Computed values

the study of a defect in DD-RSH-CAM (with r2SCAN+rVV10's lattice and size correction) predicts that H in an interstitial position in As1 Ca1 Li1 (Pnma, No. 62) has an E$_C$ − E$_D$ (DD-RSH-CAM) of 1.30 eV, a defect acceptor ionization energy E$_A$ − E$_V$ from DD-RSH-CAM of 0.67 eV, a DD-RSH-CAM energy separation between the deepest defect level and the nearer of the VBM and CBM of 0.67 eV and a DD-RSH-CAM formation energy of H_i⁺ at the VBM referenced to H$_2$ gas of 0.97 eV.